Calculated properties

1. amorphous In-Ga-O with In:Ga = 1:2, O atom (bonded to 2 In and 1 Ga; 1.71 Å from the defect) at interstitial H (charge -1; as a hydroxyl; nearest metals Ga at 2.3 Å, Ga at 2.5 Å, In at 2.5 Å, Ga at 2.9 Å and In at 3.0 Å): HSE06 on r²SCAN geometries (remark: such values missed their lab check; a learned potential made the glass; metals trap two of the electrons, and in HSE06 such forms are almost never as stable as charge +1; includes a lasting rearrangement of the glass) C_Q(¹⁷O) -3.43 MHz
2. As2Se3 in non-crystalline form, one CO2 molecule: transition-state theory on PBE0-D3(BJ) on r²SCAN+rVV10 geometries (remark: not checked against measurements; a learned potential made the glass; uncertain by an order of magnitude or more; a real film may be far more permeable; in some cells a lower path may be missing, or the top is approximate, as no saddle converged) lg P at 25 °C (permeability P in mol/(m·s·Pa), dilute permeant, median over 5 cells) -30.0, lg P at 200 °C (permeability P in mol/(m·s·Pa), dilute permeant, median over 5 cells) -24.6, lg P at 400 °C (permeability P in mol/(m·s·Pa), dilute permeant, median over 5 cells) -21.8
3. (100)-oriented cubic Pt3Ti surface [No. 221], L1_2 structure, 15.7 Å slab relaxed in a 1×1 surface cell, cleaved between planes 1.96 Å apart, Pt+Ti terminated on one side and Pt on the other, Pt-terminated side, Pt atom 1.89 Å below the topmost atom: r2SCAN meta-GGA outward displacement from the ideal bulk position -0.04 angstrom, in-plane displacement from the bulk position 0.00 angstrom, QTAIM atomic charge -0.45 e, nearest-neighbor Pt-Pt distance 2.725 angstrom
4. tetragonal strontium titanate, Ni_Ti, charge -2, spin 1, about C4h symmetry, nucleus: Ti with 6 O at 1.82 to 2.05 Å, 3.85 Å from the atom with the most spin, mean of 6 alike: PBEsol on HSE06 geometries (remark: some of the distortion may be the host's own) integrated spin magnetization in the atom's Voronoi volume 0.010 electrons
5. reaction Si2H6* → 2 SiH3* on Co/Si-terminated CoSi(100) precovered with 0.6 iPr-dad per nm², 1.56 nm² cell, iPr-dad: 1,4-diisopropyl-1,4-diazabutadiene: RPBE//rev-vdW-DF2 (remark: not checked against measurements; it may split as it lands) Δ_rE for separately adsorbed species -0.28 eV
6. wurtzite GaN [P63mc], As on N's site next to Be on Ga's site, charge 0, spin 1/2, about Cs symmetry, nucleus: Ga with 4 N at 1.94 to 1.95 Å, 4.77 Å from the atom with the most spin, mean of 2 alike: DD-PBE0 on HSE06 geometries (remark: the isotropic part lacks core polarization) isotropic hf interaction constant a of ⁶⁹Ga 26.6 MHz, ⁶⁹Ga anisotropic hyperfine parameter b (A∥ = a + 2b) 5.21 MHz
7. breaking of the Si-Si bond in Si(OH)3-SiH2PH2 by OH⁻ in water (P-doped silicon modelled as a cluster), microsolvated by 3 extra waters, 1 mol/L etchant, associative route: PBE0-D3(BJ)/SMD//B3LYP-D4 (remark: this method missed its lab check; the change with temperature is unreliable) log10(k_Eyring/s⁻¹) per bond at 80 °C with 1 mol/L etchant 3.8
8. HfSSe/HfSe2 heterobilayer (HfSSe on top, S-Hf-Se from the bottom) with the top layer slid 1/6 of the long cell diagonal from AbC CaB stacking, heterostructure strained to a common lattice, labels start at the bottom plane, capital letters mark anions, AbC AbC stacking sits at 1/3: r²SCAN+rVV10 (remark: not checked against measurements) E − E(AbC AbC) 49.46 meV per unit cell, interlayer separation measured between the facing planes of atoms 3.429 angstrom, potential step (top vacuum minus bottom vacuum) -59.6 mV
9. otherwise H-covered Si(001)-2×1, reaction Al(CH3)3(g) → Al(CH3)2* + CH3* (dissociative adsorption) at neighbouring atoms of two dimers in one row (bare Si and bare Si), 2.36 nm² cell: r²SCAN+rVV10 (remark: this method missed its lab check on barriers; no saddle was found) activation energy from the start of the reaction path 0.00 eV
10. bixbyite indium oxide, Br_O, charge +2, spin 1/2, about C1 symmetry, nucleus: In with 6 O at 2.11 to 2.27 Å, 2.27 Å from the atom with the most spin: PBEsol on HSE06 geometries (remark: the isotropic part lacks core polarization) A_iso(¹¹⁵In) -58.7 MHz, ¹¹⁵In anisotropic HF coupling A_aniso (A∥ = A_iso + 2A_aniso) -1.83 MHz
11. cubic gallium arsenide, Se_As–N_As center, charge 0, spin 1/2, about Cs symmetry, nucleus: Ga with 1 N at 2.04 Å, 2 As at 2.50 Å and 1 Se at 2.70 Å, with the most spin: HSE06 hybrid DFT (remark: this charge is never the stable one; the cell is far too small for this state) integrated spin magnetization in the atom's Voronoi volume 0.099 electrons, s contribution to the site's PAW-sphere spin magnetisation 0.075 electrons, local p-channel spin population (PAW-sphere projection) 0.004 electrons, d-orbital spin population in the atom's PAW sphere 0.006 electrons
12. amorphous In-Ga-Zn-O (In:Ga:Zn = 1:1:4), Zn atom (bonded to 4 O; 3.79 Å from the defect) at interstitial H (charge +1; as a hydroxyl; nearest metals Zn at 2.3 Å, Ga at 2.4 Å, Zn at 2.5 Å, Ga at 2.6 Å and Zn at 3.1 Å): r2SCAN meta-GGA (remark: such values missed their lab check; a learned potential made the glass; includes a lasting rearrangement of the glass) nuclear quadrupole coupling constant C_Q of ⁶⁷Zn -19.9 MHz, electric field gradient asymmetry parameter 0.78